First-principles data

monoclinic SnTiSe$_{4}$ (P2/m, #10)
functional: LDA
average volume per atom: 22.6 Å^3/atom

trigonal ordered Al$_{0.75}$In$_{0.25}$N (P3m1, #156)
functional: RPBE
average volume per atom: 12.1 Å^3/atom

tetragonal NbTi$_{3}$N$_{4}$ (P4/mmm, #123)
functional: PBE
average volume per atom: 9.9 Å^3/atom

trigonal Zn$_{2}$BeS$_{3}$ (P3m1, #156)
functional: PBEsol
average volume per atom: 17.5 Å^3/atom

NbSn2Se6 (C2/m)
functional: PBE+D3(BJ)
average volume per atom: 24.4 Å^3/atom

Ti3TaSi4 (Pmmm)
functional: PBE
average volume per atom: 15.1 Å^3/atom

orthorhombic Ga$_{3}$P$_{2}$Sb (Imm2, #44)
functional: MACE-MPA-0+D3(BJ) (machine-learned potential)
average volume per atom: 22.7 Å^3/atom

orthorhombic ordered Ta$_{0.5}$Nb$_{0.5}$W$_{6}$ (Cmmm, #65)
functional: GFN1-xTB (tight binding)
average volume per atom: 16.7 Å^3/atom